Calculated properties

B2GP-PLYP-D3(BJ)//ωB97X-D3(BJ) run on gas-phase dissociative electron attachment e⁻ + SiMe3(tBu) → SiMe3 + tBu⁻ (remark: not checked against measurements) finished: thermochemical threshold energy at 0 K = 3.61 eV
B2GP-PLYP-D3(BJ)//ωB97X-D3(BJ) run on gas-phase dissociative ionization e⁻ + TiMe2 → TiMe + CH3⁺ + 2 e⁻ (remark: not checked against measurements) finished: thermochemical threshold energy at 0 K = 12.43 eV
CCSD(T)//ωB97X-D3(BJ) run on the gas-phase dissociative ionization e⁻ + TaO2F → TaOF + O⁺ + 2 e⁻ (remark: not checked against measurements) finished: thermochemical threshold energy at 0 K = 20.27 eV
ωB97M-V//ωB97X-D3(BJ) run on gas-phase dissociative ionization e⁻ + CrO2H(OiPr) → CrO2H⁺ (rearranged) + OiPr + 2 e⁻ (remark: not checked against measurements; the double hybrid and the other functionals disagree) finished: thermochemical threshold energy at 0 K = 10.57 eV
CCSD(T)//ωB97X-D3(BJ) run on the gas-phase dissociative ionization e⁻ + MoOCl(NH2) → MoCl(NH2) + O⁺ + 2 e⁻ (remark: not checked against measurements; some of this molecule's thresholds have a large triples correction; a ground state's spin is unsure) finished: thermochemical threshold energy at 0 K = 20.10 eV
PBE0-D3(BJ)//ωB97X-D3(BJ) run on dipolar dissociation (DD) channel e⁻ + GeCl2(OH) → [OH]⁻ + [GeCl2]⁺ + e⁻ (gas phase) (remark: not checked against measurements) finished: thermochemical threshold energy at 0 K = 10.64 eV
B2GP-PLYP-D3(BJ)//ωB97X-D3(BJ) run on gas-phase dissociative ionization e⁻ + HfEtCl3 → HfEtCl2⁺ (rearranged) + Cl + 2 e⁻ (remark: not checked against measurements) finished: thermochemical threshold energy at 0 K = 12.17 eV
r2SCAN-D4//ωB97X-D3(BJ) run on gas-phase reaction e + GeCl2(OH)2 → OH⁺ + GeCl2(OH) + 2e (remark: not checked against measurements) finished: thermochemical threshold energy at 0 K = 17.05 eV
PBE0-D3(BJ)//ωB97X-D3(BJ) run on gas-phase reaction e + CF3CN → CF3C + N⁺ + 2e, parent molecule: trifluoroacetonitrile finished: thermochemical threshold energy at 0 K = 23.89 eV
ωB97M-V//ωB97X-D3(BJ) run on the gas-phase dissociative ionization e⁻ + GeHBr3 → GeHBr2 + Br⁺ + 2 e⁻ (remark: not checked against measurements) finished: thermochemical threshold energy at 0 K = 14.90 eV
r2SCAN-D4//ωB97X-D3(BJ) run on the gas-phase ion-pair formation e⁻ + AlPhCl2 → AlCl2⁻ + Ph⁺ + e⁻ (remark: not checked against measurements) finished: thermochemical threshold energy at 0 K = 9.87 eV
r2SCAN-D4//ωB97X-D3(BJ) run on gas-phase dissociative ionization e⁻ + AlMe2(OMe) → AlMe2⁺ + OCH3 + 2 e⁻ (remark: not checked against measurements) finished: thermochemical threshold energy at 0 K = 10.98 eV